Simulation summary

formula & space group & theory & result \\
\hline
Ti$_3$Ga$_5$ & Cmcm, no. 63 & DFT (r2SCAN) & average Bader charge of Ti 1.21 e; average Bader charge of Ga -0.72 e \\
CrWO$_4$ & Pc, no. 7 & r²SCAN+U & average Bader charge of Cr 1.91 e; average Bader charge of W 2.91 e; average Bader charge of O -1.20 e \\